| formula | space group | system | method | result | measured |
|---|---|---|---|---|---|
| Sn₂GeSiO₈ | I4̄, #82 | - | MACE-MPA-0 (machine-learned potential) | lowest optical phonon at the zone centre (negative if imaginary) 90.15 cm⁻¹ | - |
| Hg2PI | P3m1 | - | LDA | lowest optical phonon at the zone centre (negative if imaginary) 20.23 cm⁻¹ | - |
| orthorhombic perovskite rubidium niobate | - | -1.5% (001) biaxial strain | PBEsol | lowest optical phonon at the zone centre (negative if imaginary) 151.0 cm⁻¹; mean electronic relative permittivity 5.375; long-wavelength refractive index (mean over directions) 2.318 | - |
| t-tellurium | - | - | PBE+D3(BJ) | lowest optical phonon at the zone centre (negative if imaginary) 82.41 cm⁻¹ | - |
| pyrite-type magnesium ditelluride | - | -1.5% (111) biaxial strain | LDA | lowest optical phonon at the zone centre (negative if imaginary) 52.70 cm⁻¹ | - |
| CrO₃ (chromium trioxide) | Ama2, #40 | -1.5% [001] uniaxial strain | PBE+D3(BJ) | lowest optical phonon at the zone centre (negative if imaginary) 76.00 cm⁻¹; mean electronic relative permittivity 4.205; long-wavelength refractive index (mean over directions) 2.050 | CrO3 (Ama2): refractive index 1.874 (film, at 564 nm) |
| MoSe2 | - | sheet, +1% biaxial strain in its plane | Stillinger-Weber (force field) | lowest optical phonon at the zone centre (negative if imaginary) 166.6 cm⁻¹ | - |
| InGa₂As₂Sb | Imm2, #44 | -1% (001) biaxial strain | PBEsol | lowest optical phonon at the zone centre (negative if imaginary) 41.43 cm⁻¹ | - |
| ThB₆ (thorium hexaboride) | Pm3̄m, #221 | +1.6% (001) biaxial strain | MACE-MPA-0 (machine-learned potential) | lowest optical phonon at the zone centre (negative if imaginary) 80.90 cm⁻¹ | - |
| alpha-nickel(II) sulfide | - | +2% (0001) biaxial strain | MACE-MPA-0 (machine-learned potential) | lowest optical phonon at the zone centre (negative if imaginary) 44.41 cm⁻¹ | - |
| Na₂Hg | I4/mcm, #140 | - | MACE-MPA-0 (machine-learned potential) | lowest optical phonon at the zone centre (negative if imaginary) 33.53 cm⁻¹ | - |
| SnSSe | P6₃mc, #186 | - | PBE+D3 | lowest optical phonon at the zone centre (negative if imaginary) 23.15 cm⁻¹ | - |
| GeSi₂ | P3m1, #156 | ε = -3% along [0001], all other strain components zero | GFN1-xTB (tight binding) | lowest optical phonon at the zone centre (negative if imaginary) 58.18 cm⁻¹ | - |
| rutile TiO2 | P42/mnm | +1% uniaxial strain along [001] | MACE-MPA-0 (machine-learned potential) | lowest optical phonon at the zone centre (negative if imaginary) -137.2 cm⁻¹ | - |
| W2Mo2S3Te5 | Pm | - | PET-MAD-S 1.6+D3(BJ) (machine-learned potential) | lowest optical phonon at the zone centre (negative if imaginary) 15.40 cm⁻¹ | - |
| In4P2BiSb | R3m | - | MACE-MPA-0 (machine-learned potential) | lowest optical phonon at the zone centre (negative if imaginary) 25.25 cm⁻¹ | - |